amorphous InGaZnO4 generated with a cooling rate of 270 K/ps, H atom (neighbours Zn at 1.59 Å (which has 3 O), Zn at 2.02 Å (4 O); nearest O at 2.65 and 2.66 Å) at interstitial H (charge -1; as H on metal; nearest metals Zn at 1.6 Å, Zn at 2.0 Å, In at 2.7 Å, Ga at 2.8 Å and Zn at 3.1 Å) | DFT (r2SCAN) (remark: such values missed their lab check, which had only other elements; a learned potential made the glass; usually not the lowest form at this charge; includes a lasting rearrangement of the glass) | C_Q(²H): 0.055 MHz | ηQ: 0.26